DFT results

Q: What does HSE06 with spin–orbit coupling give for electrons in Cu2InGaTe2Se2 in C2?
A: The highest power factor over relaxation time (300 K) is 2.2 ×10¹⁰ W/(m K² s), the highest power factor over relaxation time (600 K) is 8.0 ×10¹⁰ W/(m K² s) and the highest power factor over relaxation time (900 K) is 17 ×10¹⁰ W/(m K² s).